SnSi3 [P3m1], 3 GPa
functional: PBEsol
density of electronic states g(E) within roughly 0.4 eV on either side of the Fermi level: 0.179 states/eV per atom

TaSnPt2Te8 [P2/m], (001) in-plane biaxial strain of +1.5%, no out-of-plane cell relaxation
functional: r2SCAN+D3(BJ)
density of electronic states g(E) within roughly 0.4 eV on either side of the Fermi level: 0.508 states/eV per atom
energy relative to the unstrained structure: 3.378 meV per atom
average in-plane stress (tensile positive): 1.294 GPa